DFT results

Ge_Si^{0} (site 3 of 5) in VW2GeSi5 (I4mm, #107) (supercell of 36 atoms) was studied in r²SCAN+SOC, where its average DOS within approximately ±0.4 eV of the Fermi level equals 0.247 states/eV per atom.

Sn5Ge6Si5 (P3m1, #156) was studied in HISS, where its average DOS within approximately ±0.4 eV of the Fermi level equals 0.071 states/eV per atom.

As_Si in GdMnSi (P4/nmm, #129) (site fraction 1/8) was studied in PBEsol, where its average DOS within approximately ±0.4 eV of the Fermi level equals 0.834 states/eV per atom, its spin polarization around the Fermi energy equals -21.44 %, its total spin magnetic moment of the cell equals 73.88 Bohr magnetons and its maximum site-projected spin moment equals 7.137 Bohr magnetons.

Hf2Ti2BiSb (I4mm, #107) was studied in r2SCAN, where its average DOS within approximately ±0.4 eV of the Fermi level equals 0.639 states/eV per atom.